Simulation summary

## HfVP (P-62m)
GGA-PBEsol results
remark: without LO-TO splitting
highest optical phonon frequency at Γ: 427 cm-1